First-principles data

Mn2Pd3 (I4/mmm) was studied in revTPSS, where its magnetization M equals 0.00 μB per atom.
Within r2SCAN, hcp Mg (P63/mmc) is found to have a magnetization M of 0.00 μB per atom.
Within HSE06, BaAu2SiSe4 (I222) is found to have a magnetization M of 0.00 μB per atom.
K2NiF4-type Ca2SiO4 (I4/mmm) was studied in r2SCAN, where its magnetization M equals 0.00 μB per atom.
Ca4Al2Si2O11 (R-3c) was studied in r2SCAN+rVV10, where its magnetization M equals 0.00 μB per atom.
Within r2SCAN+rVV10, A15 Zr3Au (Pm-3n) is found to have a magnetization M of 0.00 μB per atom.
Within r2SCAN, Rb2Zn2O3 (P2_1/c) is found to have a magnetization M of 0.00 μB per atom.
Within r2SCAN, monoclinic Y2O3 (C2/m) is found to have a magnetization M of 0.00 μB per atom.
Within r2SCAN, NiAs-type TiSb (P63/mmc) (remark: the magnetic order is undecided) is found to have a magnetization M of 0.00 μB per atom.
Within r2SCAN, Hf4PdC3 (R-3m) is found to have a magnetization M of 0.00 μB per atom.
Within r2SCAN+rVV10, ThTa2O7 (Imma) is found to have a magnetization M of 0.00 μB per atom.
YAlSe3 (Pm) was studied in HSE06, where its magnetization M equals 0.00 μB per atom.
Within r2SCAN+rVV10, YInO3 (P63cm) is found to have a magnetization M of 0.00 μB per atom.
ZrNbFe4 (F-43m) was studied in r2SCAN, where its magnetization M equals 1.26 μB per atom.
Y4In2O (P2_1/m) was studied in r2SCAN (remark: the magnetic order is undecided), where its magnetization M equals 0.04 μB per atom.
Within HSE06, CaNbO4 (P-1) is found to have a magnetization M of 0.00 μB per atom.
Hg3ZnTe4 (I-42m) was studied in HSE06, where its magnetization M equals 0.00 μB per atom.
Within r2SCAN, CaY2Te4 (Pnma) is found to have a magnetization M of 0.00 μB per atom.
Ca2PdGa3 (Cm) was studied in r2SCAN, where its magnetization M equals 0.00 μB per atom.
Ba6Y2Ga4O15 (P2/c) was studied in HSE06, where its magnetization M equals 0.00 μB per atom.
Sr2PdO4 (I4/mmm) was studied in r2SCAN, where its magnetization M equals 0.00 μB per atom.
Within r2SCAN+rVV10, Si4SeS3 (P-1) is found to have a magnetization M of 0.00 μB per atom.
gugiaite (Ca2BeSi2O7) was studied in r2SCAN, where its magnetization M equals 0.00 μB per atom.
Within r2SCAN, Ca2BiVO6 (Cmc2_1) is found to have a magnetization M of 0.00 μB per atom.
Ba2YMn3O7 (Pmmm) was studied in r2SCAN (remark: the magnetic order is undecided), where its magnetization M equals 0.26 μB per atom.
Within r2SCAN, Zr2Cu7 (C2/m) is found to have a magnetization M of 0.00 μB per atom.
La3Os (Pnma) was studied in r2SCAN, where its magnetization M equals 0.00 μB per atom.
Cd2Sn2Sb3As (C2) was studied in r2SCAN+rVV10, where its magnetization M equals 0.00 μB per atom.
Within r2SCAN+rVV10, AgAs3 (R-3m) is found to have a magnetization M of 0.00 μB per atom.
Within r2SCAN, C15 ScCo2 is found to have a magnetization M of 0.70 μB per atom.
orthorhombic BaCl2 (Pnma) was studied in r2SCAN, where its magnetization M equals 0.00 μB per atom.
RbAg3Te2 (C2/m) was studied in r2SCAN+rVV10, where its magnetization M equals 0.00 μB per atom.